Simulation summary

Calculations on AuTcF7 in P-1 with r2SCAN+rVV10 yield a density of 5.52 g cm⁻³, a formation energy ΔEcp relative to the most competing phases of 16 meV/atom and a cohesive energy of 3.70 eV/atom. Calculations on LiNiSn in F-43m with r²SCAN yield a density of 5.94 g cm⁻³, a formation energy ΔEcp relative to the most competing phases of 183 meV/atom, a cohesive energy of 3.29 eV/atom and a N(EF) of 0.54 per eV per atom. With r²SCAN, we obtain for C2CoN2Rb in Amm2, No. 38 a density of 3.26 g cm⁻³, a formation energy ΔEcp relative to the most competing phases of 68 meV/atom and a cohesive energy of 5.22 eV/atom. With GGA-PBE, we obtain for LaBi2O4I in P4/mmm a density of 7.71 g cm⁻³ and a cohesive energy of 4.77 eV/atom. With r²SCAN, we obtain for BBe2F2HO3 in R32, No. 155 a density of 1.76 g cm⁻³, a formation energy ΔEcp relative to the most competing phases of 81 meV/atom and a cohesive energy of 5.61 eV/atom. With r²SCAN, we obtain for Co15Ni2Y2 in C2/m, No. 12 a density of 8.21 g cm⁻³, a formation energy ΔEcp relative to the most competing phases of 1 meV/atom, a cohesive energy of 4.75 eV/atom and a N(EF) of 0.77 per eV per atom. With r²SCAN, we obtain for Ca2F7U in Immm, No. 71 a density of 5.63 g cm⁻³, a formation energy ΔEcp relative to the most competing phases of 101 meV/atom and a cohesive energy of 5.63 eV/atom. With r²SCAN, we obtain for Mn3N3Sc in Cmcm, No. 63 a density of 5.26 g cm⁻³, a formation energy ΔEcp relative to the most competing phases of 136 meV/atom, a cohesive energy of 4.92 eV/atom and a N(EF) of 0.18 per eV per atom.